According to transition-state theory on rev-vdW-DF2//r²SCAN+rVV10, Mo(CO)6 adsorbed on a full inhibitor layer of butanoic acid (bound by nPrCOOH + OH* → C4H7O2* + H2O; 3.4 per nm²) on a-SiO₂ with an OH site density of 4.1 sites/nm² (in-plane cell area 1.45 nm², pressure of the gas 10 Pa) (remark: not checked against measurements; one patch of a glass that a learned potential made; the slab has a lower form; with estimated vibrations) has a log10 θ_mol,eq (fractional, non-reactive) at 250 °C of -8.9.